Calculated properties

β-Si3N4 (P6_3/m, hexagonal), O_N-Ge_Si associate, charge 0, spin 1/2, on the N site with 3 Si at a mean 1.73 Å, about Cs symmetry, nucleus: N with 2 Si at 1.72 Å and 1 Ge at 1.84 Å, 1.84 Å from the atom with the most spin
functional: r2SCAN on HSE06 geometries
remark: this charge is never the stable one; in a test radical the isotropic part was over 25% off the all-electron value
¹⁴N isotropic hyperfine coupling constant: 16.0 MHz
¹⁴N dipolar HFCC A_dip (A∥ = A_iso + 2A_dip): 8.16 MHz